Simulation summary

Within r2SCAN, Cu5Ge in P2/m, monoclinic is found to have a density of states within about 0.4 eV of the Fermi level of 0.298 states/eV per atom. Within r²SCAN+rVV10, In2Zn2ZrHf3 in I4mm, tetragonal is found to have a density of states within about 0.4 eV of the Fermi level of 0.734 states/eV per atom and an energy of mixing from Zr2ZnIn and Hf2ZnIn in the P4/mmm structure of -1.509 meV/atom. PdPtZn10 in C2/m was studied in BEEF-vdW, where its density of states within about 0.4 eV of the Fermi level equals 0.260 states/eV per atom. Within HSE06, In2CuAg3 in Pm, monoclinic (remark: doubtful) is found to have a density of states within about 0.4 eV of the Fermi level of 0.219 states/eV per atom. Al2Ga2La in Fmmm, orthorhombic was studied in HSE12s, where its density of states within about 0.4 eV of the Fermi level equals 0.390 states/eV per atom. BaMg2Ag3 in P6/mmm was studied in WC, where its density of states within about 0.4 eV of the Fermi level equals 0.485 states/eV per atom and its highest zone-centre vibration of the computed cell equals 266.8 cm⁻¹. Within r²SCAN-L, In5AlNi2Ir4 in I4/mmm, tetragonal is found to have a density of states within about 0.4 eV of the Fermi level of 0.350 states/eV per atom. Within PBEsol, SnSrP in P2_1/m, monoclinic (remark: doubtful) is found to have a density of states within about 0.4 eV of the Fermi level of 0.385 states/eV per atom. Pt2MnMg in Pmmm, orthorhombic ([110] axis strained uniaxially by +0.75%) was studied in PBEsol+SOC, where its density of states within about 0.4 eV of the Fermi level equals 0.378 states/eV per atom, its largest spin moment on one atom equals 3.819 μB and its largest orbital moment on one atom, in size equals 0.041 μB. 1T-vanadium diselenide was studied in r2SCAN, where its density of states within about 0.4 eV of the Fermi level equals 0.582 states/eV per atom, its spin polarisation near the Fermi level equals 78.14 % and its largest spin moment on one atom equals 1.294 μB. Ni3CoSi8 in Pm-3m, cubic was studied in HISS, where its density of states within about 0.4 eV of the Fermi level equals 0.095 states/eV per atom. Within PBEsol+U, paramontroseite vanadium dioxide (+1% (001) biaxial strain) is found to have a density of states within about 0.4 eV of the Fermi level of 0.122 states/eV per atom, a spin polarisation near the Fermi level of 99.98 % and a largest spin moment on one atom of 1.089 μB.